Computed values

compound	system	functional	remark	quadrupole coupling C_Q of ¹⁷O [MHz]
a-InGaZnO4 model prepared by cooling at 3 K/ps	O atom (bonded to 1 In, 1 Ga and 2 Zn; to 1 In, 1 Ga and 1 Zn without the defect; 3.11 Å from the defect) at an O vacancy holding two H (charge 0; as two H on metals; the missing O was bonded to 1 In, 1 Ga and 1 Zn; nearest metals Zn at 2.1 Å, In at 2.1 Å, Zn at 2.7 Å, Ga at 3.0 Å and Ga at 3.1 Å)	LAK on r2SCAN geometries	such values missed their lab check; a learned potential made the glass	3.94